At the PBEsol level, a 2-atom Rh cluster on α-cristobalite SiO2(101) with 4.9 F per nm² (lowest form found, unreacted with the surface) (remark: the same calculation in r2SCAN+rVV10 missed its lab check; an atom lies within the surface; rests on an intact structure that is metastable against reacting with the surface; the flat form isn't level) shows a binding energy per atom relative to isolated adatoms (positive = bound) of 0.60 eV and a single-atom removal energy, referenced to an isolated adatom on the surface of 1.21 eV.